compound & system & functional & remark & result \\
\hline
non-crystalline In–Ga–Zn oxide with [In]:[Ga]:[Zn] = 4:2:3 & In atom (bonded to 5 O at 2.06 to 2.30 Å), undefected host, quenched structure no. 6 & LAK on r2SCAN geometries & such values missed their lab check, which had only other elements; a learned potential made the glass & ¹¹⁵In nuclear quadrupole coupling constant (C_Q) 411 MHz \\
amorphous In-Ga-Zn oxide (In:Ga:Zn = 4:1:1) & In atom (neighbours O at 2.13, 2.14, 2.16 and 2.17 Å; H at 1.84 Å; nearest metal In at 3.17 Å; 1.84 Å from the defect) at an O vacancy holding two H (charge 0; as two H on metals; the missing O was bonded to 4 In; nearest metals In at 2.2 Å, In at 2.2 Å, In at 2.2 Å, In at 2.3 Å and In at 3.7 Å) & HSE06 on r2SCAN geometries & such values missed their lab check, which had only other elements; a learned potential made the glass; includes a lasting rearrangement of the glass & ¹¹⁵In nuclear quadrupole coupling constant (C_Q) 270 MHz; η$_Q$ 0.55 \\
non-crystalline In–Ga–Zn oxide with [In]:[Ga]:[Zn] = 3:2:1 & In atom (bonded to 4 O; to 5 O without the defect; 2.61 Å from the defect) at an O vacancy holding one H (charge +1; as H on metal; the missing O was bonded to 2 In and 1 Zn; nearest metals In at 1.9 Å, Zn at 2.3 Å, In at 2.6 Å, Ga at 2.9 Å and Ga at 3.3 Å) & DFT-r2SCAN & such values missed their lab check, which had only other elements; a learned potential made the glass; includes a lasting rearrangement of the glass & ¹¹⁵In nuclear quadrupole coupling constant (C_Q) 197 MHz; η$_Q$ 0.89 \\
amorphous InGaZnO$_4$ quenched at 3 K/ps & In atom (bonded to 6 O; 3.88 Å from the defect) at an O vacancy (charge 0; the missing O was bonded to 2 In and 1 Ga; nearest metals Ga at 1.6 Å, In at 1.8 Å, In at 2.4 Å, Ga at 3.3 Å and Zn at 3.4 Å) & DFT-r2SCAN & such values missed their lab check, which had only other elements; a learned potential made the glass; the sign means little, as η is near 1 & ¹¹⁵In nuclear quadrupole coupling constant (C_Q) -224 MHz; η$_Q$ 0.90 \\